With HSE06, we obtain for CuCd2GaTe3S (Cm, No. 8) a harmonic average of the effective mass of holes over crystal directions of 0.276 m_0 and an alloy formation enthalpy from the I-42m parent compounds CuCd2GaTe4 and CuCd2GaS4 of 22.94 meV per atom. With HSE06, we obtain for a neutral Sr vacancy defect (12-fold site) in Sr3Mn2O7 (I4/mmm, No. 139) (periodic cell with 48 atoms) (remark: not the ground state) a calculated largest spacing between adjacent energy levels near the Fermi level of 0.403 eV, a calculated energy gap between occupied and unoccupied states of 0.403 eV, a total magnetic moment per cell of 22 μB and a maximum site-projected spin moment of 2.848 μB. Calculations on the (0 0 1) facet of Tl2CO3 (C2/m, No. 12) (film thickness 6.4 Å) with TM (remark: doubtful: it includes the strain energy of another functional's geometry) yield a surface energy σ of 0.16 J/m². With PBEsol, we obtain for a (001)-oriented film of Pt5Ni4 (approximately 8 Å thick, {210} in cubic notation, with iridium replacing the outermost nickel) a mean nearest-neighbor separation of 2.564 angstrom, a vertical distance between the top and bottom atoms of 6.519 angstrom and a shortest interatomic distance between a substituted site and the remainder of the film of 2.540 angstrom. With r2SCAN, we obtain for Cu2GeSeTe2 (Imm2) an average volume per atom of 25.0 Å^3/atom. With HSE03, we obtain for CrIr (Cmmm, No. 65) a DOS near EF (about ±0.2 eV) of 0.664 states/eV per atom and an average vF of 3.790 10⁵ m/s. Calculations on an atomically thin sheet of C3NH5Br (P-1, No. 2) (2-layer) with HISS yield a calculated band gap Eg of 5.42 eV. Calculations on B3As2Sb (I-4m2, No. 119) with TASK yield a calculated largest spacing between adjacent energy levels near the Fermi level of 1.146 eV and a calculated energy gap between occupied and unoccupied states of 1.146 eV.